Calculations on monolayer MoS2 on a polar monolayer of CuInP2Se6 (2×2 on 1×1 cells, the polar layer strained to fit, the polar layer's dipole towards MoS2, which lies on its side with the Cu) with HSE06 on r2SCAN+rVV10 geometries (remark: not checked against measurements) yield a valence-band offset ΔEv (MoS2 minus polar layer) of -0.357 eV, a valence-band maximum (VBM) energy of MoS2 aligned to the vacuum beneath the polar layer of -6.699 eV, a conduction-band offset (CBO) of MoS2 with respect to the polar layer of -0.394 eV and an EC of MoS2 relative to E_vac on the polar-layer side of the stack of -4.546 eV.

With transition-state theory on HSE06-D3(BJ)//r2SCAN+rVV10, we obtain for the reaction O-H* + Si2Cl6 → O-Si(SiCl3)Cl2* + HCl on a-SiO2 with an OH site density of 4.1 sites/nm² (10 Pa gas pressure, 1.45 nm² cell) (remark: r2SCAN+rVV10 missed its lab check on sticking probabilities; one patch of a glass that a learned potential made; the saddle may be that of another motion; the slab has a lower form) a log10(net TOF / s⁻¹) at 150 °C, without competing reactions of -1.8, a log10(net TOF / s⁻¹) at 250 °C, without competing reactions of -1.8, a log10(net TOF / s⁻¹) at 350 °C, without competing reactions of -1.8 and a log10(net TOF / s⁻¹) at 450 °C, without competing reactions of -1.7.